DFT results

crystal	symmetry	case	method	remark	result
HfB₂	P6/mmm, #191	hafnium-site potassium	RPBE on r2SCAN geometries	not checked against measurements; may not be converged with the cell's size	solution energy (against bulk K and bulk Hf) 7.25 eV
additional titanium atom in the amorphous HfSiO₄ matrix	-	charge +3, Fermi level at mid-gap, mean over cells' lowest sites	r2SCAN+rVV10 on r2SCAN geometries	not checked against measurements; a learned potential made the glass	solution energy (against bulk Ti) -2.02 eV; solution energy (against a free Ti atom) -6.90 eV
amorphous MgSiO₃ network	-	one H2O molecule, at one cell's lowest site, centred 2.22 Å from the nearest atom of the undisturbed glass, closest contact H to O 1.68 Å	r2SCAN on r2SCAN+rVV10 geometries	not checked against measurements; a learned potential made the glass; for the intact gas, which may also react with the glass	solution energy (from the free gas, negative if bound) -1.17 eV
AlIr	Pm3̄m, #221	aluminum-site sodium	r²SCAN	not checked against measurements; the ideal crystal is unstable in this method; may not be converged with the cell's size	solution energy (against bulk Na and bulk Al) 1.90 eV
V₂N	P3̄1m, #162	F bound to the N vacancy, the lowest of the inequivalent N sites, F next to 6 V, including the vacancy's formation, F taken from F2 gas, removed N referred to the pure element	PBEsol on rescaled r2SCAN geometries	not checked against measurements	solution energy (without zero-point energy) 2.32 eV; solution energy (with zero-point energy from r2SCAN) 2.35 eV
an extra Mo atom in amorphous TeO2	-	charge +3, Fermi level at mid-gap, mean over cells' lowest sites	r2SCAN+rVV10 on r2SCAN geometries	not checked against measurements; a learned potential made the glass	solution energy (against bulk Mo) -1.30 eV; solution energy (against a free Mo atom) -7.29 eV
an extra La atom in amorphous Zn2SiO4	-	charge +3, Fermi level at mid-gap, mean over cells' lowest sites	r²SCAN	not checked against measurements; a learned potential made the glass	solution energy (against bulk La) -6.86 eV; solution energy (against a free La atom) -10.79 eV
CoSi₂	Fm3̄m, #225	cobalt-site rhodium, rich limits set by the pure elements or spontaneous vacancies, ignoring other compounds	RPBE on r2SCAN geometries	not checked against measurements	solution energy (Co-rich, Rh from bulk Rh) -0.04 eV; solution energy (Si-rich, Rh from bulk Rh) -1.28 eV